First-principles data

formula  theory  remark  enthalpy of bond dissociation at 298 K [kJ mol⁻¹]
gas-phase reaction Hf(MeCp)Me3 → Hf(MeCp)Me2 + Me  ωB97M(2)//PBE0-D3(BJ)  not checked against measurements  332.8
gas-phase reaction AsH2(tBu) → AsH2 + tBu  ωB97M(2)//PBE0-D3(BJ)  -  248.1